When H<sub>2</sub>O<sub>2</sub> on the unpassivated (111) face of bixbyite-phase Y<sub>2</sub>O<sub>3</sub> (coverage 0.52 per nm², intact) is calculated with r2SCAN+rVV10 (remark: at best metastable, as a reacted form is lower in r2SCAN+rVV10), the shortest O(adsorbate)-Y(surface) bond length is 2.42 Å, the closest H···O hydrogen-bonding contact from adsorbate O-H to the acceptor O is 1.64 Å, the largest change in O–H bond distance upon adsorption is 0.048 Å and the largest Δd(O-O) on adsorption is 0.006 Å.